DFT results

Crystal	Space group	System	Theory	Remark	Result
TaZr4S10	C2/m	-	SCAN+rVV10	doubtful: it includes the strain energy of another functional's geometry	formation enthalpy -1.69 eV/atom
Si6CGe5	C2	B incorporated on the Si sublattice (B_Si) (site 2 of 3), 1 in every 24 substituted	hybrid DFT (HSE06)	-	theoretical largest spacing between adjacent energy levels near the Fermi level 0.492 eV; theoretical E_LUMO − E_HOMO 0.000 eV
BiInAg	F-43m	(110) slab, 4.8 Å thick film	DFT (LDA)	doubtful	work function 4.45 eV
ZnIr2V	P4/mmm	-	hybrid DFT (HSE06)	doubtful: it includes the strain energy of another functional's geometry	formation enthalpy -0.50 eV/atom